Al3Fe4W (space group I4/mmm)
functional: r2SCAN meta-GGA
density: 8.50 g/cm³
energy above competing phases: 64 meV/atom
cohesive energy: 4.82 eV/atom
states at Fermi level: 0.52 per eV per atom

ZnKAs (space group P-6m2)
functional: r2SCAN meta-GGA
formation energy: -0.6 eV per atom